formula  space group  system  functional  remark  result
clean iridium (111) surface  -  ordered monolayer of the thiol C11H22S (R-SH → RS* + ½ H2, R = undec-10-enyl)  BEEF-vdW on rev-vdW-DF2 geometries  this kind of calculation missed its lab check  SAM packing density with the lowest energy per adsorbate (3.93 vs 4.49 vs 5.24) 3.93 molecules/nm²
AlOF in the amorphous phase  -  ligand transfer F* + SiCl(CH3)3 → Cl* + SiF(CH3)3, which hands Cl to a top Al atom (originally bonded to 4 F and 2 O), 1.39 nm² cell  RPBE//r2SCAN+rVV10  not checked against measurements; one site of one small amorphous model; the starting site has a lower form  energy of the most stable bound state found, relative to the separated reactants -0.73 eV; reaction energy from the strongest-bound state located to the separated products 0.82 eV
reaction CuI* → Cu* + I* on Al-terminated θ-CuAl2(001) precovered with 6.2 C2H5 per nm²  -  1.46 nm² cell  rev-vdW-DF2  this method missed its lab check on clean surfaces' barriers; the surface itself rearranges; the layer rearranges into a higher form than its reference, and a lower one may exist; the layer has a lower arrangement that the search missed; the barrier may be too high, as the path starts above the reactants' lowest state; the saddle has no imaginary mode on a rigid slab  activation energy from the adsorbed reactant 0.68 eV
amorphous phase of In-Ga-Zn-O with 2:1:3 cation stoichiometry  -  O atom (bonded to 2 In and 1 Ga at 1.89 to 2.13 Å), defect-free, quenched sample 4  r²SCAN  such values missed their lab check; a learned potential made the glass  nuclear quadrupole coupling constant C_Q of ¹⁷O -1.21 MHz; asymmetry parameter of the nuclear quadrupole interaction 0.73
amorphous HfO2 with 6.7 OH/nm²  -  band of the symmetric Hf-O stretch of OH bonded to two Hf (mixed with the Hf-O stretch of OH bonded to Hf; one mode per cell) at the reacting site before the step O-H* + HfCl4 → O-HfCl3* + HCl, 1.2 nm² cell  r2SCAN+rVV10  one small patch, and a learned potential made the glass  average length of the stretching bonds 2.113 angstrom; longitudinal Cartesian force constant between the bonded atoms 7.9 eV/Å²
Ag adatom on Fe(100)  -  -  transition-state theory on RPBE  the same calculation in r2SCAN+rVV10 missed its lab check on barriers; the prefactor is assumed, and may be tenfold off  adatom-surface atom exchange rate per path at 25 °C 0.0039 s⁻¹; adatom-surface atom exchange rate per path at 100 °C 3.4 s⁻¹; adatom-surface atom exchange rate per path at 250 °C 7800 s⁻¹; adatom-surface atom exchange rate per path at 400 °C 560000 s⁻¹
amorphous Ga-Zn oxide (Ga:Zn = 1:5)  -  O atom (neighbours Zn at 1.90 Å (which has 4 O), Zn at 1.96 Å (4 O), Zn at 1.97 Å (4 O), Zn at 2.03 Å (4 O)), defect-free, quenched sample 4, 1 eV broadening, energy scale calibrated to ZnO's measured peak  LAK with a full core hole on r2SCAN geometries  such values missed their lab check; a learned potential made the glass  onset energy of the oxygen K-edge NEXAFS spectrum at the 0.25 Mb level 531.87 eV; centroid energy of the O K-edge absorption spectrum between 528 and 548 eV 538.73 eV; energy position of peak 1 of 3 in the O K-edge X-ray absorption near-edge structure 534.2 eV; absorption peak position E_peak at the O K edge (peak 2 of 3) 536.3 eV; energy position of peak 3 of 3 in the O K-edge absorption spectrum 538.4 eV
zincblende SiC  -  substitutional Ni impurity at the Si site, 3C polytype, charge +1, spin 1/2, about C3v symmetry, nucleus: Si with 4 C at 1.87 to 1.89 Å, 3.13 Å from the atom with the most spin, mean of 3 alike  HSE06  the isotropic part lacks core polarization  ²⁹Si isotropic hf coupling (Axx + Ayy + Azz)/3 -13.1 MHz; b(²⁹Si) (A∥ = a + 2b) -2.04 MHz
β-Si3N4  P6_3/m  substitutional Sc impurity at the Si site, charge 0, spin 1/2, about Cs symmetry, nucleus: N with 3 Si at 1.71 to 1.74 Å, 2.74 Å from the atom with the most spin, mean of 2 alike  r2SCAN on HSE06 geometries  -  ¹⁴N NQCC -2.17 MHz; Voronoi atomic spin population ρ 0.024 electrons
TaN  P-6m2  (10-10) cleavage through a layer of substitutional S on N sites, WC-type structure, 2.95 S per nm² or 1 per 4 primitive cells of the plane, neutral cell, cut between atomic planes 1.70 Å apart, with N outermost on one side and Ta on the other  r²SCAN  not checked against measurements; r2SCAN probably overstates the clean faces' magnetism; the clean faces are a reconstruction, which may need heat to form  segregation energy per S atom from the bulk to the relaxed fracture surface (negative for an embrittler) -3.63 eV; change in relaxed work of separation ΔW_sep/W_sep,0 relative to the pure crystal -41.2 %; relaxed cleavage energy (sum over both faces) 2.45 J m-2
non-crystalline InGaZnO4  -  O atom (bonded to 2 In, 1 Ga and 1 Zn; 2.89 Å from the defect) at interstitial H (charge -1; as H on metal; nearest metals Zn at 1.6 Å, In at 1.9 Å, Zn at 2.5 Å, Ga at 3.5 Å and Ga at 3.5 Å)  r²SCAN  not checked against measurements; a learned potential made the glass; usually not the lowest form at this charge; without the cell's charged background, about 0.2 eV higher per unit of positive charge; with the core hole its sign may differ  initial-state contribution to the O 1s binding energy shift from the average over O atoms in the defect-free film 0.49 eV; defect-induced initial-state shift in the O 1s binding energy of the same atom 0.05 eV
orthorhombic (Pca2_1) ZrO2(001) ferroelectric capacitor with Ru(0001) electrodes at zero bias  -  8 cation planes thick, hcp Ru strained to fit the film, abrupt single-domain model, polarization counted from cubic fluorite, polarized from bottom to top, with one O moved from the film's outermost layer into the electrode at the top interface, one per 80 Å², neutral cell, planes counted from the interface that the polarization points away from  r2SCAN+rVV10  not checked against measurements; the electrode is strained by up to 5.5%  avg. cation Bader charge, cation plane no. 1 2.58 e; avg. cation Bader charge, cation plane no. 2 2.68 e; avg. cation Bader charge, cation plane no. 3 2.68 e; avg. cation Bader charge, cation plane no. 4 2.68 e; avg. cation Bader charge, cation plane no. 5 2.68 e; avg. cation Bader charge, cation plane no. 6 2.68 e
heavily doped AlSb (F-43m) with 1.56% substitution of Sb by Te ([Te] = 2.7×10²⁰ cm⁻³)  -  periodic array of neutral dopants, at the undoped r2SCAN+rVV10 lattice, no spin-orbit coupling  LAK on r2SCAN geometries  not checked against measurements  εF − εc for the undoped host with a jellium background at matched electron concentration 0.112 eV
gas-phase dissociative electron attachment e⁻ + AuMe3(PMe3) → AuMe3⁻ + PMe3  -  -  CCSD(T)//ωB97X-D3(BJ)  not checked against measurements  thermodynamic threshold energy at 0 K 0.61 eV
Si2CN4  Aea2  substitutional Mn impurity at the Si site  DD-RSH-CAM  less sure for a partly filled d or f shell; a charge may not be stable; the carriers may be the host's own; this method missed its lab check  (3+/2+) CTL above the VBM 0.23 eV; (3+/2+) CTL below the CBM 7.22 eV
HfZrO4  Pc  substitutional Ta impurity at the Hf site complexed with a substitutional Y impurity at the Zr site, polar orthorhombic phase, Hf and Zr in alternate (001) planes, charge -1, spin 1/2, about C1 symmetry, nucleus: O with 1 Ta at 2.14 Å, 2 Zr at 2.14 to 2.28 Å and 1 Hf at 2.22 Å, 2.14 Å from the atom with the most spin  HSE06  -  isotropic ¹⁷O hyperfine constant A_iso 1.43 MHz; anisotropic ¹⁷O hyperfine coupling constant b (A∥ = a + 2b) -3.38 MHz; ¹⁷O nuclear quadrupole coupling e²Qq/h 0.91 MHz; nuclear quadrupole coupling asymmetry η 0.86; Voronoi atomic spin population ρ 0.039 electrons; p-orbital spin population in the atom's PAW sphere 0.006 electrons